First-principles data

1. monoclinic Ti$_4$Si$_2$CdSb$_5$ (C2), close pair: TM electronic density of states near the Fermi level (within about 0.4 eV) 0.575 states/eV per atom
2. YbRu2Ge2 (I4/mmm), neutral Ge-on-Ru antisite, 25-atom cell, from the pure elements: r2SCAN defect formation energy 1.69 eV